| crystal | symmetry | case | theory | remark | result |
|---|---|---|---|---|---|
| amorphous form of InGaZnO4 | - | O atom (bonded to 1 In and 3 Zn; 3.17 Å from the defect) at an O vacancy (charge +2; the missing O was bonded to 2 Ga and 1 Zn; nearest metals Ga at 2.3 Å, Zn at 2.4 Å, Ga at 2.4 Å, Ga at 3.1 Å and In at 3.5 Å) | LAK on r2SCAN geometries | such values missed their lab check; a learned potential made the glass; the sign means little, as η is near 1 | ¹⁷O quadrupolar coupling constant C_Q 2.58 MHz |
| one added water molecule (whole or as two hydroxyls) in amorphous In-Zn oxide (In:Zn = 1:3) | - | at a site beside a void where it rests at charge 0 as two hydroxyls, with O bonded to Zn at 1.95 Å, In at 2.12 Å, and O bonded to Zn at 1.94 Å, Zn at 2.03 Å, In at 2.24 Å, Fermi level at the conduction band minimum, against water vapour | hybrid DFT (HSE06) | a learned potential made the glass; not checked against measurements, and a related check on crystals missed; without dispersion; one site in one model | E_f (q = 0) -0.53 eV |
| one adsorbed Mo atom at a step along the close-packed direction of Mo(110) with an alternating Mo–Ge edge | - | - | DFT (PBEsol) | the adatom is metastable, as it's lower once it enters or rearranges the surface; the added element's arrangement is assumed | energy change for attachment to the step from the lower terrace, relative to the terrace site -0.442 eV |
| bare Ru(0001) | - | reaction RuCpEt(CO)2 → Ru(C5H5)Et(CO)* + CO* (RuCpEt(CO)2 = dicarbonyl(cyclopentadienyl)(ethyl)ruthenium) at a full inhibitor layer of acetic acid (bound by AcOH → C2H3O2* + ½ H2; 7.6 per nm²), less one molecule per cell,, 1.57 nm² cell, gas at 10 Pa | transition-state theory on rev-vdW-DF2//r2SCAN+rVV10 | not checked against measurements; a structure isn't fully relaxed; from a constrained structure, not a true saddle; the final products' energy is unknown; with estimated vibrations | log10 of the net rate per site in s⁻¹ at 150 °C, ignoring competing reactions -30.1; log10 of the net rate per site in s⁻¹ at 250 °C, ignoring competing reactions -24.9; log10 of the net rate per site in s⁻¹ at 350 °C, ignoring competing reactions -21.4 |
| gas-phase dissociative electron attachment e⁻ + Hf(MeCp)Me → HfMe⁻ + MeCp | - | - | B2GP-PLYP-D3(BJ)//ωB97X-D3(BJ) | not checked against measurements | thermochemical threshold at 0 K 4.39 eV |
| densified form of amorphous SiO2 | - | one Ar atom, at one cell's bottleneck, in a ring of 10 Si and 10 O atoms, centred 1.99 Å from the nearest atom of the undisturbed glass, closest contact Ar to O 2.53 Å | r2SCAN+rVV10 | not checked against measurements; the glass is a bond-switching model | overall permeation barrier along the optimal minimum-energy path (MEP) through the glass, referenced to the isolated gas species 2.33 eV; diffusion activation energy E_D (maximum along the most favourable pathway through the glass, measured from the most stable site) 2.30 eV; ZPE correction to the activation energy of permeation 0.03 eV |
| gas-phase reaction RhHCl2 → RhCl + HCl | - | - | ωB97M-V//PBE0-D3(BJ) | not checked against measurements; a ground state's spin is unsure; spin-orbit coupling is treated only roughly | ΔH_rxn at 298 K 91.3 kJ mol⁻¹; free energy change ΔG for the reaction at 298 K, 1 bar 55 kJ mol⁻¹; free energy change ΔG for the reaction at 500 K, 1 bar 29 kJ mol⁻¹; free energy change ΔG for the reaction at 700 K, 1 bar 3 kJ mol⁻¹ |
| ZrO2 in the tetragonal P42/nmc structure with Y replacing 12.5% of the cations and F replacing 6.25% of the anions | - | stress-free, one quasi-random Zr28Y4O60F4 cell | DFT (PBEsol) | not checked against measurements; the tetragonal cell is distorted, and is tetragonal only on average | direction-averaged optical permittivity 5.26 |
| Fe_4/ML-MoS2 (ML = monolayer) | - | unreacted with the surface | DFT (PBEsol) | the same calculation in r2SCAN+rVV10 missed its lab check; the flat form isn't level | energy of the heaped or upright form less the flat-lying form -1.13 eV |
| gas-phase ion-pair formation e⁻ + IrCp(N2) → Ir(N2)⁺ + Cp⁻ + e⁻ | - | - | PBE0-D3(BJ)//ωB97X-D3(BJ) | not checked against measurements | thermochemical threshold at 0 K 10.10 eV |
| the reaction CHC(CF3)O* → CC(CF3)O* + H* on Ir(111) | - | - | optB88-vdW//rev-vdW-DF2 | the same calculation in rev-vdW-DF2 missed its lab check | activation energy from the adsorbed reactant 0.71 eV |
| Rh | Fm-3m | open [11-2] step on the (111) surface, unreconstructed, one layer high, from the vicinal (465) surface with terraces 13.3 Å wide | RPBE on rescaled PBEsol geometries | the same calculation in r2SCAN+rVV10 missed its lab check | formation energy per step-edge period 848 meV; step energy per unit length 180.0 meV/Å |
| Au | Fm-3m | free-standing 1.43 nm thick (111) film, 6 atomic layers | DFT (r2SCAN) | not checked against measurements | energy per atom relative to the bulk crystal at 0 K 0.134 eV atom⁻¹; effective surface energy γ_eff at 0 K (excess energy per nominal area) 0.87 J m-2 |
| W substitution for Mo at the (112)[1-10] symmetric tilt GB in C11b-type MoSi2 | - | most stable site, one solute atom per 0.82 nm² | DFT (r2SCAN) | - | d_min(W-Si) at the W solute 2.59 Å; d_min(W-Mo) at the W solute 3.37 Å; q_Bader of the W solute 0.32 e; Voronoi cell volume of the W solute 15.6 Å^3 |
| clean MgO(100) | - | surface Mg atom (bonded to 5 O, and to O of the adsorbate; 0.1 Å above the adsorbate-free surface's top heavy atom) beside intact adsorbed acetic acid, coverage 0.71 per nm² | r2SCAN ΔSCF on r2SCAN+rVV10 geometries | its calibration, in a metal, may not carry over; at best metastable, as a reacted form is lower | Mg 2p3/2 XPS binding energy referred to the vacuum level of the surface before adsorption and calibrated to a single measured peak 53.71 eV |
| isolated system of one neutral molybdenum atom and one neutral xenon atom | - | lowest electronic state found, head-on collision, by centre-of-mass energy | scalar-relativistic MP2 | not checked against measurements; less sure, as one determinant describes the pair poorly | distance of closest approach at 3 eV 2.220 Å |